Computed values

Formula	System	Method	Remark	Nuclear quadrupole coupling constant C_Q of ¹⁷O [MHz]
amorphous InGaZnO4 with a low mass density of 5.53 g cm⁻³	O atom (bonded to 2 In and 2 Ga; 2.80 Å from the defect) at an O vacancy holding one H (charge +1; as H on metal; the missing O was bonded to 3 In and 1 Ga; nearest metals Ga at 1.9 Å, In at 2.2 Å, In at 2.4 Å, In at 2.6 Å and Zn at 3.3 Å)	HSE06 on r²SCAN geometries	such values missed their lab check; a learned potential made the glass; includes a lasting rearrangement of the glass	3.47